First-principles data

Compound	Symmetry	Case	Functional	Volume [Å³ per atom]
β-Ge3N4	#176	-1.6% uniaxial strain along [0001]	MACE-MPA-0 (machine-learned potential)	12.6
Zn6As3P	R-3m	-	DFT (PBEsol)	19.4
Mg2Co3Ni3C2	P-4m2	+1.5% biaxial strain in the (001) plane	MACE-MPA-0 (machine-learned potential)	11.1
ordered Ge0.5Si0.5O2	#4	+2% biaxial strain in the (001) plane	PET-MAD-S 1.6 (machine-learned potential)	15.1